DFT results

Sb_Ni in a-Ni55W45, averaged over the different sites | DFT-r2SCAN (remark: not checked against measurements; a learned potential made the glass; only 2 sites gave a value; sites were chosen for an easy hop of the host's atom) | E_b(solute–V_Ni), neighbouring pair, positive for attraction: 0.26 eV | energy barrier for hopping into an adjacent Ni vacancy: 0.75 eV